DFT results

Compound; Case; Theory; Remark; Segregation energy from a substitutional site in bulk RuAl (negative if bound) [eV]
Al-substituting Mo at the [001] symmetric tilt Σ5 (310) grain boundary in CsCl-type RuAl; substituted for Al where the boundary is most open, one solute atom per 0.84 nm² of grain boundary; r²SCAN; not checked against measurements; 0.65